crystal  symmetry  method  calculated bandgap [eV]  measured
BeWO4  I41/amd  DFT-HSE06  3.66  -
tetragonal YLF  P4/nbm  an optimally tuned hybrid with spin-orbit coupling  12.84  LiYF4 (scheelite, I41/a): band gap = 10.0 eV
cubic platinum aluminum germanide PtAlGe  F-43m  DFT-r2SCAN  0.00  -
Mg2SnS2Cl4  P-3m1  DFT-HSE06  2.49  -
Y2CTe  Fd-3m  DFT-HSE06  0.00  -
monoclinic strontium palladium antimonide Sr2Pd9Sb3  C2/c  DFT-r2SCAN  0.00  -
monoclinic B3 Lu1 O6  Cc  DD-r2SCANH with spin-orbit coupling  9.12  -
monoclinic lithium iridium fluoride Li5Ir4F  P2/m  r2SCAN+rVV10  0.00  -